Calculated properties

Task: estimate the r2SCAN result for a neutral Ge vacancy (site 2 of 7) in Ge7Si3 (space group Cm) (30-atom cell, Si-rich).
Answer: formation enthalpy 3.31 eV

Q: What does SevenNet-0 (machine-learned potential) give for a neutral oxygen monovacancy in La3SeO3 (space group R-3) (28-atom supercell, elemental reference states)?
A: The formation enthalpy is 6.62 eV.

Task: estimate the r²SCAN+SOC result for a neutral platinum monovacancy (6-fold site) in BaLaPt8B2 (space group P6/mmm) (36-atom supercell, elemental reference states) (remark: doubtful: it includes the strain energy of another functional's geometry).
Answer: formation enthalpy 0.46 eV

Task: estimate the HSE06 result for a neutral iron-on-palladium antisite defect in NbFe4Pd (space group F-43m) (24-atom supercell, elemental reference states) (remark: doubtful: it includes the strain energy of another functional's geometry).
Answer: formation enthalpy 0.43 eV

Q: What does optB88-vdW give for a neutral silicon-on-gallium antisite defect in Ca2Ir2GaSi (space group P4mm) (24-atom supercell, elemental reference states) (remark: doubtful: it includes the strain energy of another functional's geometry)?
A: The formation enthalpy is -0.45 eV.

Task: estimate the r2SCAN result for a neutral zinc monovacancy (next to 2 Rh and 10 Zn) in RhZn7 (space group Fm-3m) (32-atom supercell, Rh-rich conditions).
Answer: formation enthalpy 0.55 eV

Task: estimate the PBEsol result for a neutral indium-on-arsenic antisite defect (next to 4 Ga) in ordered In0.5Ga0.5As (space group Pmm2) (24-atom supercell, elemental reference states).
Answer: formation enthalpy 2.02 eV

Task: estimate the PBEsol result for a neutral iridium-on-tantalum antisite defect in Ta2IrB2 (space group P4/mbm) (30-atom supercell, elemental reference states).
Answer: formation enthalpy 1.45 eV